{"compound": "gas-phase dissociative ionization e⁻ + Hf(NMe2)(OH)3 → Hf(NMe2)(OH)2 + OH⁺ + 2 e⁻", "method": "B2GP-PLYP-D3(BJ)//ωB97X-D3(BJ)", "remark": "not checked against measurements", "thermodynamic threshold energy at 0 K [eV]": 18.58}
{"compound": "gas-phase dissociative ionization e⁻ + ZnMe(nPr) → Zn(nPr)⁺ + CH3 + 2 e⁻", "method": "r2SCAN-D4//ωB97X-D3(BJ)", "remark": "not checked against measurements", "thermodynamic threshold energy at 0 K [eV]": 9.80}
{"compound": "dissociative attachment process e + GeOCl₂ → Cl⁻ + GeOCl in the gas phase", "method": "B2GP-PLYP-D3(BJ)//ωB97X-D3(BJ)", "remark": "not checked against measurements", "thermodynamic threshold energy at 0 K [eV]": 0.01}
{"compound": "electron-impact ion-pair formation from gas-phase SiClBrI₂ giving SiClBrI⁺ and I⁻", "method": "r2SCAN-D4//ωB97X-D3(BJ)", "remark": "not checked against measurements", "thermodynamic threshold energy at 0 K [eV]": 7.44}
{"compound": "the gas-phase dissociative electron attachment e⁻ + SiH2(tBu) → SiH(tBu) + H⁻", "method": "ωB97M-V//ωB97X-D3(BJ)", "remark": "not checked against measurements", "thermodynamic threshold energy at 0 K [eV]": 1.99}
{"compound": "electron-impact ion-pair formation from gas-phase NiCl₂(PH₃) giving NiCl(PH₃)⁺ and Cl⁻", "method": "B2GP-PLYP-D3(BJ)//ωB97X-D3(BJ)", "remark": "not checked against measurements", "thermodynamic threshold energy at 0 K [eV]": 7.62}
{"compound": "gas-phase dissociative electron attachment e⁻ + GaCl2(OPh) → GaCl(OPh) + Cl⁻", "method": "ωB97M-V//ωB97X-D3(BJ)", "remark": "not checked against measurements", "thermodynamic threshold energy at 0 K [eV]": 0.57}
{"compound": "gas-phase EI fragmentation pathway C₂HF₅ + e⁻ → CHF₂CF₂ + F⁺ + 2e⁻", "system": "parent molecule: pentafluoroethane", "method": "B2GP-PLYP-D3(BJ)//ωB97X-D3(BJ)", "remark": "this method's mean absolute error is over its lab check's limit", "thermodynamic threshold energy at 0 K [eV]": 22.64}
{"compound": "dissociative electron attachment to gas-phase SiH₂=NH forming SiH₂N⁻ + H", "system": "parent molecule: silanimine", "method": "PBE0-D3(BJ)//ωB97X-D3(BJ)", "remark": "not checked against measurements", "thermodynamic threshold energy at 0 K [eV]": 2.89}
{"compound": "gas-phase ion-pair formation e⁻ + MeCH=NH → CH3CNH⁺ + H⁻ + e⁻", "system": "parent molecule: ethanimine", "method": "B2GP-PLYP-D3(BJ)//ωB97X-D3(BJ)", "remark": "not checked against measurements", "thermodynamic threshold energy at 0 K [eV]": 9.60}
{"compound": "SiF⁻ formation through loss of neutral OH in DEA to gaseous SiF(OH)", "method": "PBE0-D3(BJ)//ωB97X-D3(BJ)", "remark": "not checked against measurements", "thermodynamic threshold energy at 0 K [eV]": 4.37}
{"compound": "the gas-phase dissociative electron attachment e⁻ + ZrClBr2 → ZrBr2⁻ + Cl", "method": "CCSD(T)//ωB97X-D3(BJ)", "remark": "not checked against measurements; a ground state's spin is unsure", "thermodynamic threshold energy at 0 K [eV]": 3.59}
{"compound": "gas-phase DEA reaction CaBr₂ + e⁻ → CaBr⁻ + Br", "method": "CCSD(T)//ωB97X-D3(BJ)", "remark": "not checked against measurements", "thermodynamic threshold energy at 0 K [eV]": 3.02}
{"compound": "gas-phase dissociative electron attachment e⁻ + AlH2(OtBu) → AlH2 + OtBu⁻", "method": "CCSD(T)//ωB97X-D3(BJ)", "remark": "not checked against measurements", "thermodynamic threshold energy at 0 K [eV]": 3.22}
{"compound": "OH⁻ + Mo(OH)₃ fragmentation channel in DEA to gaseous Mo(OH)₄", "method": "B2GP-PLYP-D3(BJ)//ωB97X-D3(BJ)", "remark": "not checked against measurements", "thermodynamic threshold energy at 0 K [eV]": 1.88}
{"compound": "gas-phase dissociative electron attachment e⁻ + SiH2(OSiMe3) → SiH(OSiMe3) + H⁻", "method": "CCSD(T)//ωB97X-D3(BJ)", "remark": "not checked against measurements", "thermodynamic threshold energy at 0 K [eV]": 1.68}
{"compound": "the gas-phase dissociative electron attachment e⁻ + MoCpCl(CO)2 → MoCl(CO)2 + Cp⁻", "method": "B2GP-PLYP-D3(BJ)//ωB97X-D3(BJ)", "remark": "not checked against measurements; a ground state's spin is unsure", "thermodynamic threshold energy at 0 K [eV]": 2.61}
{"compound": "gas-phase dissociative ionization e⁻ + Zn(OH)(dmap) → Zn(OH) + dmap⁺ (rearranged) + 2 e⁻", "system": "dmap: 1-dimethylamino-2-propoxo", "method": "ωB97M-V//ωB97X-D3(BJ)", "remark": "not checked against measurements", "thermodynamic threshold energy at 0 K [eV]": 9.01}
{"compound": "the gas-phase dissociative ionization e⁻ + RuCl → Ru + Cl⁺ + 2 e⁻", "method": "CCSD(T)//ωB97X-D3(BJ)", "remark": "not checked against measurements; includes a large, rough spin-orbit shift; an atom's spin-orbit lowering may be too small", "thermodynamic threshold energy at 0 K [eV]": 16.54}
{"compound": "gas-phase DEA reaction ScH₂(NH₂) + e⁻ → ScH(NH₂)⁻ + H", "method": "CCSD(T)//ωB97X-D3(BJ)", "remark": "not checked against measurements; spin-contaminated", "thermodynamic threshold energy at 0 K [eV]": 2.42}
{"compound": "the gas-phase ion-pair formation e⁻ + MoF5(NCO) → MoF5⁺ + NCO⁻ + e⁻", "method": "B2GP-PLYP-D3(BJ)//ωB97X-D3(BJ)", "remark": "not checked against measurements", "thermodynamic threshold energy at 0 K [eV]": 9.10}
{"compound": "the gas-phase dissociative electron attachment e⁻ + SiHFClI → SiHClI⁻ + F", "method": "B2GP-PLYP-D3(BJ)//ωB97X-D3(BJ)", "remark": "not checked against measurements", "thermodynamic threshold energy at 0 K [eV]": 3.91}
{"compound": "RuH(CO)₃⁻ formation through loss of neutral CO in DEA to gaseous RuH(CO)₄", "method": "PBE0-D3(BJ)//ωB97X-D3(BJ)", "remark": "not checked against measurements", "thermodynamic threshold energy at 0 K [eV]": -0.67}
{"compound": "reaction Lu(OH)₂(g) + e⁻ → Lu(OH)(g) + OH⁺(g) + 2e⁻", "method": "B2GP-PLYP-D3(BJ)//ωB97X-D3(BJ)", "remark": "not checked against measurements", "thermodynamic threshold energy at 0 K [eV]": 17.41}
{"compound": "the gas-phase dissociative electron attachment e⁻ + Al(SiMe3)Cl → Al(SiMe3)⁻ + Cl", "method": "ωB97M-V//ωB97X-D3(BJ)", "remark": "not checked against measurements", "thermodynamic threshold energy at 0 K [eV]": 3.51}
{"compound": "gas-phase dissociative electron attachment e⁻ + MoCl5(SMe) → MoCl4(SMe)⁻ + Cl", "method": "r2SCAN-D4//ωB97X-D3(BJ)", "remark": "not checked against measurements", "thermodynamic threshold energy at 0 K [eV]": -2.24}
{"compound": "gas-phase electron-impact dissociative ionization e + IrHCl₃ → IrHCl₂⁺ + Cl + 2e", "method": "r2SCAN-D4//ωB97X-D3(BJ)", "remark": "not checked against measurements", "thermodynamic threshold energy at 0 K [eV]": 12.01}
{"compound": "the gas-phase dissociative electron attachment e⁻ + IrO(OH) → Ir(OH) + O⁻", "method": "r2SCAN-D4//ωB97X-D3(BJ)", "remark": "not checked against measurements; includes a large, rough spin-orbit shift", "thermodynamic threshold energy at 0 K [eV]": 4.60}
{"compound": "gas-phase electron-impact dissociative ionization e + TaOCl₃ → TaOCl₂⁺ + Cl + 2e", "method": "ωB97M-V//ωB97X-D3(BJ)", "remark": "not checked against measurements", "thermodynamic threshold energy at 0 K [eV]": 13.56}
{"compound": "gas-phase dissociative ionization e⁻ + AlCpMe2 → AlMe2⁺ + Cp + 2 e⁻", "method": "r2SCAN-D4//ωB97X-D3(BJ)", "remark": "not checked against measurements", "thermodynamic threshold energy at 0 K [eV]": 9.49}
{"compound": "the gas-phase dissociative electron attachment e⁻ + AlCl2(dmp) → AlCl(dmp)⁻ + Cl", "system": "dmp: 3-dimethylaminopropyl", "method": "r2SCAN-D4//ωB97X-D3(BJ)", "remark": "not checked against measurements", "thermodynamic threshold energy at 0 K [eV]": 4.76}
{"compound": "Co(CO)₂(NO)⁻ formation through loss of neutral CO in DEA to gaseous Co(CO)₃(NO)", "method": "PBE0-D3(BJ)//ωB97X-D3(BJ)", "remark": "not checked against measurements", "thermodynamic threshold energy at 0 K [eV]": -0.31}